## In2SiO [I-42d]
TPSS results
density of states within about 0.2 eV of the Fermi level: 0.095 states/eV per atom

## MnPtNi2 [P4/mmm]
HSE06 results
density of states within about 0.2 eV of the Fermi level: 0.261 states/eV per atom
spin polarisation near the Fermi level: -36.53 %
largest spin moment on one atom: 4.038 μB

## TaRuCu4 [F-43m]
HISS results
density of states within about 0.2 eV of the Fermi level: 0.414 states/eV per atom

## Cu2Al5 [I4/mmm], -1.5% (100) biaxial strain
PBEsol results
density of states within about 0.2 eV of the Fermi level: 0.365 states/eV per atom
energy relative to the unstrained cell: 3.056 meV/atom
mean in-plane stress, positive in tension: -1.431 GPa

## Ni3B2 [Immm]
WC results
density of states within about 0.2 eV of the Fermi level: 0.398 states/eV per atom

## PtCuAl6 [P4/mmm]
r²SCAN results
density of states within about 0.2 eV of the Fermi level: 0.340 states/eV per atom

## U2NiZnSn2 [P-6m2]
WC results
density of states within about 0.2 eV of the Fermi level: 1.428 states/eV per atom
spin polarisation near the Fermi level: 34.19 %
largest spin moment on one atom: 1.901 μB

## Ta4AuC2As [P-6m2], -1.6% (0001) biaxial strain
r2SCAN+rVV10 results
remark: doubtful: the average over energy may be far from the value at the Fermi level itself, and can even change the other way
density of states within about 0.2 eV of the Fermi level: 0.395 states/eV per atom

## ordered Hf0.5Zr0.5SiAs [P4mm]
PBEsol results
density of states within about 0.2 eV of the Fermi level: 0.323 states/eV per atom

## Pd5PbP [P4/mmm]
HSEsol results
density of states within about 0.2 eV of the Fermi level: 0.271 states/eV per atom

## D022 TaPd3, under uniaxial strain of +2.4% in the [100] direction
rSCAN results
density of states within about 0.2 eV of the Fermi level: 0.358 states/eV per atom
mean Fermi velocity: 5.379 10⁵ m/s

## Sr2AgBi [P4/mmm], P4/mmm configuration 1 prior to optimization
HSE06 results
density of states within about 0.2 eV of the Fermi level: 0.385 states/eV per atom
mean Fermi velocity: 8.724 10⁵ m/s

## PtCd2Ag2 [Cm]
r²SCAN results
density of states within about 0.2 eV of the Fermi level: 0.299 states/eV per atom

## KPbTa2O6 [Fm-3m]
vdW-DF3-opt1 results
density of states within about 0.2 eV of the Fermi level: 0.252 states/eV per atom

## Au4AgSb [Cmmm]
LDA (VWN) results
density of states within about 0.2 eV of the Fermi level: 0.312 states/eV per atom

## NbPt2Ni [I4/mmm]
PBEsol results
density of states within about 0.2 eV of the Fermi level: 0.485 states/eV per atom
mean Fermi velocity: 4.454 10⁵ m/s
shear modulus (Hill average): 119.4 GPa
Young's modulus (Hill average): 312.1 GPa
elastic constant C11: 370.2 GPa
elastic constant C12: 229.6 GPa

## K2ZrTaO6 [Fm-3m], +2.25% biaxial strain in the (001) plane, other dimensions held
r²SCAN results
density of states within about 0.2 eV of the Fermi level: 0.549 states/eV per atom
energy relative to the unstrained cell: 17.60 meV/atom
mean in-plane stress, positive in tension: 8.563 GPa

## TaAsSe [P4/nmm]
mBEEF results
density of states within about 0.2 eV of the Fermi level: 0.637 states/eV per atom

## RuAl3 [P63/mmc]
PBEsol results
density of states within about 0.2 eV of the Fermi level: 0.264 states/eV per atom
shear modulus (Hill average): 76.52 GPa
Young's modulus (Hill average): 195.9 GPa
elastic constant C11: 279.8 GPa
elastic constant C12: 136.8 GPa
elastic constant C13: 52.17 GPa

## Pd8Te [I4/mmm], +2.25% strain along [110], no Poisson relaxation
BEEF-vdW results
density of states within about 0.2 eV of the Fermi level: 1.069 states/eV per atom

## NbCo2Al3 [P4/mmm]
r²SCAN results
density of states within about 0.2 eV of the Fermi level: 0.509 states/eV per atom
shear modulus (Hill average): 110.8 GPa
Young's modulus (Hill average): 275.6 GPa
elastic constant C11: 318.4 GPa
elastic constant C12: 105.2 GPa
elastic constant C13: 125.2 GPa

## TiCr2 [Fd-3m], at 16 GPa
optB88-vdW results
density of states within about 0.2 eV of the Fermi level: 0.549 states/eV per atom

## Zr6AuSn [Pm-3]
LDA results
density of states within about 0.2 eV of the Fermi level: 0.654 states/eV per atom

## GdAu2Pb [Fm-3m]
PBEsol results
density of states within about 0.2 eV of the Fermi level: 0.497 states/eV per atom
mean Fermi velocity: 6.970 10⁵ m/s
spin polarisation near the Fermi level: -30.69 %
shear modulus (Hill average): 20.58 GPa
Young's modulus (Hill average): 57.43 GPa
elastic constant C11: 101.4 GPa